DFT results

compound  system  method  remark  result
substitutional Ta on the Ti site 1.3 Å below the Si-terminated C49-TiSi2(021) surface  axes a < c < b  rev-vdW-DF2  this method missed its lab check on pure metals; the real surface would probably be partly covered by its own adatoms  substitutional formation energy E_form (Ta supplied by solid tantalum, Ti removed to solid titanium) 0.52 eV; segregation energy relative to the equivalent site 4.5 Å below the surface (negative if this site is favored) -0.09 eV
S substituted for one Mo atom 0.1 Å beneath the Mo/Si-terminated tetragonal MoSi2(110) surface  S relaxes off the site  RPBE on rescaled rev-vdW-DF2 geometries  the same calculation in rev-vdW-DF2 missed its lab check on pure metals; metastable, as the impurity lies over 1 eV lower away from the site  substitution energy ΔE_sub (S reservoir: H2S gas minus H2, Mo reservoir: solid Mo) 0.77 eV; segregation energy relative to the equivalent site 4.6 Å below the surface (negative if this site is favored) -4.52 eV